{"formula": "bare InAs (110) substrate", "case": "surface In atom (bonded to H and 3 As; 0.1 Å below the adsorbate-free surface's top heavy atom) beside the adsorbed product of the step H2 → H* + H* (H2 dissociates at a bond to H), surface coverage 0.64 nm⁻²", "xc": "r²SCAN ΔSCF on r²SCAN+rVV10 geometries", "remark": "its lab check passed, but had no case like this; the product may have lower forms", "XPS chemical shift of In 3d5/2 from the substrate component [eV]": -0.16, "initial-state term of ΔE_B(In 3d5/2) relative to the substrate line [eV]": -0.41, "screening component of the substrate-referenced indium 3d5/2 binding-energy shift [eV]": 0.25}
{"formula": "C-type (bixbyite) In2O3(111) without adsorbates", "case": "surface In atom (bonded to 5 O, and to N of the adsorbate; 0.9 Å below the adsorbate-free surface's top heavy atom) beside intact adsorbed aniline, surface coverage 0.56 nm⁻²", "xc": "PBEsol ΔSCF on r²SCAN+rVV10 geometries", "XPS chemical shift of In 3d5/2 from the substrate component [eV]": -0.09}
{"formula": "α-cristobalite SiO2(101) surface with 2.4 OSi(CH3)3 and 2.4 OH groups per nm²", "case": "In atom (bonded to 3 Cl, and to O of the surface) of intact adsorbed InCl3, surface coverage 0.61 nm⁻²", "xc": "HSE06 ΔSCF on r²SCAN+rVV10 geometries", "remark": "not checked against measurements; one of several forms of this termination", "In 3d5/2 binding energy shift relative to In bonded to 3 Cl in gas-phase InCl3 [eV]": -2.21}
{"formula": "NH-terminated TiN(111) (1 ML of NH on the sites of the next N layer)", "case": "In atom (in C2H6In; bonded to 2 C, and to 2 N of the surface) of the adsorbed product of the step N-H* + InMe3 → N-InMe2* + CH4, surface coverage 1.08 nm⁻²", "xc": "RPBE ΔSCF on r²SCAN+rVV10 geometries", "remark": "not checked against measurements; an idealized termination; the product may have lower forms; the hole is probably overscreened in this small cell", "work-function-corrected In 3d5/2 core-level shift relative to In bonded to 3 C in gaseous InMe3 (adsorbate-free surface Φ added) [eV]": -3.38}